Calculated properties

According to r2SCAN, zinc silicon nitride in I-42d, no. 122 has a directionally averaged hole effective mass (harmonic mean) of 1.181 m0. According to HSE06+D3(BJ), SbScS2Te in Cm, no. 8 has a directionally averaged hole effective mass (harmonic mean) of 0.370 m0. At the HLE17 level, RbKAgSb in Ama2 shows a directionally averaged hole effective mass (harmonic mean) of 2.244 m0. At the r2SCAN level, lanthanum oxytelluride in P-3m1, no. 164 shows a directionally averaged hole effective mass (harmonic mean) of 0.576 m0, a Hill-averaged shear modulus GH of 45.88 GPa, a Young's modulus (Voigt–Reuss–Hill average) of 116.7 GPa, an elastic stiffness coefficient c11 of 132.4 GPa and an elastic stiffness coefficient c12 of 55.40 GPa. According to PBEsol, potassium metagallate in P63/mmc, no. 194 (remark: doubtful) has a directionally averaged hole effective mass (harmonic mean) of 1.525 m0. At the r2SCAN level, NaLi2LaP2 in P-3m1 shows a directionally averaged hole effective mass (harmonic mean) of 0.496 m0. According to MGGAC, RbBaAs in F-43m, no. 216 (remark: doubtful) has a directionally averaged hole effective mass (harmonic mean) of 1.392 m0. According to SCAN+rVV10, In2Ga2S3Te in Cm, no. 8 has a directionally averaged hole effective mass (harmonic mean) of 0.341 m0. At the PBEsol level, NaNCO in R3m, no. 160 (at 10 GPa) shows a directionally averaged hole effective mass (harmonic mean) of 1.814 m0. At the AK13 level, SrZn2O3 in Immm shows a directionally averaged hole effective mass (harmonic mean) of 1.157 m0. According to PBEsol, HgGeCl6 in R-3, no. 148 has a directionally averaged hole effective mass (harmonic mean) of 1.447 m0, a Hill-averaged shear modulus GH of 5.39 GPa, a Young's modulus (Voigt–Reuss–Hill average) of 15.12 GPa, an elastic stiffness coefficient c11 of 32.60 GPa and an elastic stiffness coefficient c12 of 18.38 GPa. At the r2SCAN level, TiSiC2 in P63mc, no. 186 shows a directionally averaged hole effective mass (harmonic mean) of 0.714 m0, a Hill-averaged shear modulus GH of 86.02 GPa, a Young's modulus (Voigt–Reuss–Hill average) of 224.1 GPa, an elastic stiffness coefficient c11 of 354.3 GPa and an elastic stiffness coefficient c12 of 116.6 GPa.